amorphous-phase GeS2, reaction S-S + HCl → S-Cl + H-S of one molecule with one S-S bond, at one 2.06 Å bond picked for a low transition state, with the attacked S bonded to 1 S and 1 Ge, and the leaving S to 2 S at an angle of 107° to the bond | r²SCAN+rVV10 (remark: a learned potential made the glass) | theoretical Γ-point band gap of the cell before the molecule is introduced: 1.96 eV | theoretical Γ-point band gap of the supercell in the pre-reaction complex: 1.94 eV | theoretical Eg (supercell, Γ, product state): 1.97 eV
amorphous-phase MgAl2O4, reaction Mg-O + HF → Mg-F + H-O of one molecule with one Mg-O bond, for one 2.01 Å bond chosen for a low-energy transition state, attacked Mg bonded to 5 O, leaving O bonded to 2 Al and 1 Mg at 98° and 151° to that bond | r²SCAN+rVV10 (remark: a learned potential made the glass; the attacked bond doesn't fully break) | theoretical zone-center band gap of the transition-state supercell: 4.29 eV | theoretical Eg (supercell, Γ, product state): 4.34 eV
amorphous-phase Nb2O5, reaction Nb-O + H2 → Nb-H + H-O of one molecule with one Nb-O bond, single typical site: bond length 2 Å, Nb under attack with 6 O neighbors, departing O with 2 Nb neighbors and a bond angle of 163° | PBE0-D3(BJ) on r²SCAN+rVV10 geometries (remark: a learned potential made the glass; reducing the cations instead may be far more favourable; the attacked bond doesn't fully break) | theoretical Eg (supercell, Γ, product state): 4.54 eV
amorphous CaMgSi2O6, reaction Mg-O + HF → Mg-F + H-O of one molecule with one Mg-O bond, at one 1.9 Å bond picked for a low transition state, with the attacked Mg bonded to 4 O, and the leaving O to 1 Si and 1 Mg at an angle of 141° to the bond | PBE0-D3(BJ) on r²SCAN+rVV10 geometries (remark: a learned potential made the glass) | theoretical Γ-point band gap of the cell before the molecule is introduced: 6.69 eV
amorphous-phase Na2Si2O5, reaction Na-O + NH3 → Na-NH2 + H-O of one molecule with one Na-O bond, one representative site: d(Na–O) = 2.24 Å, attacked Na neighbors 5 O, leaving O neighbors 1 Si + 3 Na, ∠Na–O–X = 86°, 116°, 120° from this bond | PBE0-D3(BJ) on r²SCAN+rVV10 geometries (remark: a learned potential made the glass; the attacked bond doesn't fully break) | theoretical Eg (supercell, Γ, product state): 4.85 eV
amorphous sp²-bonded BN, reaction B-N + HBr → B-Br + H-N of one molecule with one B-N bond, at one 1.45 Å bond picked for a low transition state, with the attacked B bonded to 3 N, and the leaving N to 3 B at angles of 112° and 115° to the bond | PBE0-D3(BJ) on r²SCAN+rVV10 geometries (remark: the glass is a bond-switching model) | theoretical Γ-point band gap of the cell before the molecule is introduced: 4.03 eV
organosilicate glass (SiCOH) with 25% of its bridges as Si-CH2-Si (Si32C16O48H32 model), reaction Si-C + H2S → Si-SH + H-C of one molecule with one Si-C bond, one bond chosen for a low TS, 1.85 Å long, coordination 2 O + 2 C at the attacked Si and 2 H + 2 Si at the leaving C, angles to the bond at that C 106°, 111°, 114° | PBE0-D3(BJ) on r²SCAN+rVV10 geometries (remark: the glass is a bond-switching model) | theoretical Γ-point band gap of the cell before the molecule is introduced: 7.17 eV | theoretical Γ-point band gap of the supercell in the pre-reaction complex: 7.11 eV | theoretical zone-center band gap of the transition-state supercell: 5.88 eV | theoretical Eg (supercell, Γ, product state): 6.82 eV
amorphous-phase Si4O5N2, reaction Si-O + HBr → Si-Br + H-O of one molecule with one Si-O bond, at one Si–O–Si linkage of 132°, 1.62 Å breaking bond selected for a low-energy saddle point, target Si bonded to 2 O and 2 N, leaving O to 2 Si | PBE0-D3(BJ) on r²SCAN+rVV10 geometries (remark: a learned potential made the glass; the attacked bond doesn't fully break) | theoretical zone-center band gap of the transition-state supercell: 6.00 eV | theoretical Eg (supercell, Γ, product state): 5.95 eV
amorphous-phase HfSiO4, reaction Si-O + HCl → Si-Cl + H-O of one molecule with one Si-O bond, one typical bond, r(Si–O) = 1.65 Å, CN(attacked Si) = 4 O, CN(leaving O) = 1 Si + 2 Hf, θ at O = 125°, 137° relative to the bond | PBE0-D3(BJ) on r²SCAN+rVV10 geometries (remark: a learned potential made the glass; the highest of 2 saddles; leaves out any barrier to the bond's final parting) | theoretical zone-center band gap of the transition-state supercell: 5.15 eV
amorphous TiO2, reaction Ti-O + HCl → Ti-Cl + H-O of one molecule with one Ti-O bond, at one 2.03 Å bond picked as typical, with the attacked Ti bonded to 6 O, and the leaving O to 3 Ti at angles of 107° and 118° to the bond | PBE0-D3(BJ) on r²SCAN+rVV10 geometries (remark: a learned potential made the glass) | theoretical Γ-point band gap of the cell before the molecule is introduced: 4.96 eV
amorphous-phase GeO2, reaction Ge-O + HBr → Ge-Br + H-O of one molecule with one Ge-O bond, single typical site: bond length 1.74 Å, Ge under attack with 4 O neighbors, departing O with 2 Ge neighbors and a bond angle of 127° | r²SCAN+rVV10 (remark: a learned potential made the glass) | theoretical Γ-point band gap of the cell before the molecule is introduced: 3.92 eV | theoretical Γ-point band gap of the supercell in the pre-reaction complex: 3.05 eV
amorphous-phase TeO2, reaction Te-O + NH3 → Te-NH2 + H-O of one molecule with one Te-O bond, single typical site: bond length 1.99 Å, Te under attack with 4 O neighbors, departing O with 2 Te neighbors and a bond angle of 123° | PBE0-D3(BJ) on r²SCAN+rVV10 geometries (remark: a learned potential made the glass; the attacked bond doesn't fully break) | theoretical zone-center band gap of the transition-state supercell: 4.49 eV | theoretical Eg (supercell, Γ, product state): 4.37 eV